HSE06-D3(BJ)//r2SCAN+rVV10 predicts that the etch step (*O)SiF3 + FNO(g) → *ONO + SiF4(g) (FNO breaking the last Si-O back bond; once the site has reacted with 2 HF) on a-SiO2 with 4.1 F atoms/nm² (Si site with initial Si-F bond lengths of 1.56, 1.57 and 1.57 Å and Si-O of 1.60 Å, cleavage of the 1.60 Å bond, 1.45 nm² surface cell) (remark: not checked against measurements; one patch of a glass that a learned potential made; one site of one small amorphous model; the surface is metastable, as it has a lower form) has an adsorption energy before reaction (negative if bound) of -0.35 eV, a reaction energy (from the separated reactants to the separated products) of 0.30 eV, a reaction energy (from the separated reactants to the separated products, at the best site found) of 0.05 eV and a reaction energy (from the separated reactants to the adsorbed products, before desorption) of 0.21 eV.

ωB97X-D3(BJ) predicts that the gas-phase silylation Ir(hfac)(CO)2 + Si2H6 → Ir(SiH3)(CO)2 + SiH3OC(CF3)(CHC(CF3)(O)) (hfac: hexafluoroacetylacetonate) has a Ir-O distance (reacting bond in the first reactant) of 2.05 Å, a Ir-O Mayer bond order (reacting bond in the first reactant) of 0.88, a Hirshfeld charge on the Ir in the first reactant of 0.10 e, a Si-Si distance (reacting bond in the second reactant) of 2.33 Å, a Si-Si Mayer bond order (reacting bond in the second reactant) of 0.95 and a Hirshfeld charge on the Si at the reaction site in the second reactant of 0.2 e.

PBEsol on HSE06 geometries gives the Cl_C–B_C complex in 4H-carborundum [P6_3mc, No. 186] (4H polytype, charge -1, spin 1/2, on the hexagonal site of C and the quasi-cubic site of C, about C1 symmetry, nucleus: Si with 3 C at 1.83 to 1.84 Å, 1 Cl at 2.45 Å and 3 Si at 2.64 to 2.65 Å, with the most spin) (remark: the isotropic part lacks core polarization) an isotropic ²⁹Si hyperfine coupling a of -124 MHz and an axial ²⁹Si hyperfine coupling b (A∥ = a + 2b) of -37.7 MHz.

r2SCAN+rVV10 predicts that a surface Ge atom (bonded to 3 Ge, and to N of the adsorbate; 0.5 Å below the adsorbate-free surface's top heavy atom) beside the adsorbed product of the step ZrCp(NMe2)3 → Zr(C5H5)(NMe2)2* + NMe2* on clean Ge(100)-p(2×2) surface with asymmetric dimers (adsorbed at a surface density of 0.78 × 10¹⁴ per cm²) (remark: the product may have lower forms) has a shortest bond length Ge-Ge of 2.49 Å, a longest bond length Ge-Ge of 2.56 Å and a bond length Ge-N (to the adsorbate) of 2.01 Å.